Computed values

Within PBEsol, a neutral Al-site vacancy in LaAlTa₂O₈ (Cm, #8) (48-atom supercell, elemental reference states) is found to have an E_form of 9.21 eV.
Within r²SCAN, a neutral Se-site vacancy in LaYSeS (R3m, #160) (28-atom supercell, elemental reference states) is found to have an E_form of 4.67 eV.
Within PET-OMat-S (machine-learned potential), neutral H at an interstitial site in MgZnGe₃O₈ (Cm, #8) (26-atom supercell, elemental reference states) is found to have an E_form of 0.68 eV.
Within r2SCAN+D3(BJ)-ATM, neutral antisite Ca on the Mg sublattice in Ca₅Mg (P6̄2m, #189) (Ca-rich environment, 36 atoms per supercell) (remark: doubtful: it includes the strain energy of another functional's geometry) is found to have an E_form of 0.13 eV.